Calculated properties

Within HSE06, Sn on Ti's site in anatase TiO2 in I41/amd (charge +1, spin 1/2, about C2v symmetry, nucleus: Ti with 6 O at 1.81 to 2.13 Å, 2.13 Å from the atom with the most spin, mean of 2 alike) is found to have a ⁴⁷Ti principal hyperfine coupling constant (smallest in magnitude) of 2.51 MHz, a ⁴⁷Ti principal hyperfine coupling constant (intermediate in magnitude) of 2.95 MHz, a principal value of A(⁴⁷Ti) with the largest magnitude of 3.06 MHz and a core-polarization (CP) term of the ⁴⁷Ti contact hyperfine interaction of -0.99 MHz.